Compound & Symmetry & Functional & Result \\
\hline
KRuO$_3$ & P2$_1$/m & AM05 & density of states within about 0.2 eV of the Fermi level 0.675 states/eV per atom; spin polarisation near the Fermi level 35.34 %; largest spin moment on one atom 0.506 μB \\
Ag$_6$Pd & R-3 & MACE-MPA-0 (machine-learned potential) & elastic constant C44 26.20 GPa; Poisson's ratio (Hill average) 0.350; longitudinal speed of sound in a polycrystal 3.607 km/s; transverse speed of sound in a polycrystal 1.731 km/s; elastic Debye temperature 223.0 K \\